First-principles data

hexagonal MoTiS4 (P-6m2), (0001)-plane biaxial strain: -3% by GFN1-xTB (tight binding) (remark: doubtful: it relaxed to a cell whose proportions differ from the given one's by over 8%) → elastic strain energy 18.66 meV per atom, average in-plane stress (σxx + σyy)/2 (tensile > 0) -6.186 GPa
orthorhombic BiSeCl (Pnma), [010], [001] shear strain component = +3.38% by MACE-MPA-0+D3(BJ) (machine-learned potential) → elastic strain energy 1.384 meV per atom, shearing stress (τ) 0.485 GPa
α-PbO2-type SnO2, (010)-plane biaxial strain: -2% by PET-MAD-S 1.6 (machine-learned potential) → elastic strain energy 10.04 meV per atom, average in-plane stress (σxx + σyy)/2 (tensile > 0) -6.702 GPa
gahnite (Al2ZnO4), biaxially strained by -2.4% in the (001) plane, cell otherwise fixed by rigid-ion Morse (force field) → elastic strain energy 17.50 meV per atom, average in-plane stress (σxx + σyy)/2 (tensile > 0) -13.24 GPa
stannite CdCu2GeSe4, biaxially strained by +1.5% in the (110) plane, cell otherwise fixed by PET-OMAD-S (machine-learned potential) → elastic strain energy 4.398 meV per atom, average in-plane stress (σxx + σyy)/2 (tensile > 0) 2.008 GPa
inverse spinel In2CdO4 (Imma), (001)-plane biaxial strain: +1.5% by DFT-PBEsol → elastic strain energy 2.339 meV per atom, average in-plane stress (σxx + σyy)/2 (tensile > 0) 1.894 GPa
SrPt2As2 (P4/nmm), -2.4% biaxial strain in the (100) plane by PET-OMat-S (machine-learned potential) → elastic strain energy 11.93 meV per atom, average in-plane stress (σxx + σyy)/2 (tensile > 0) -4.079 GPa
orthorhombic CoFeAs2 (Pmn21), (001)-plane biaxial strain: -1.2% by DFT-PBEsol → elastic strain energy 4.220 meV per atom, average in-plane stress (σxx + σyy)/2 (tensile > 0) -4.356 GPa